Within r2SCAN+rVV10, BiNi2S in Pmma is found to have a DOS near EF (about ±0.2 eV) of 0.552 states/eV per atom.